Task: estimate the r2SCAN+rVV10 result for hexagonal Ta3AlC2(0001)/rhombohedral KLaO2(10-14) (remark: this method failed a lab check: work of separation).
Answer: interfacial work of separation 1.25 J/m2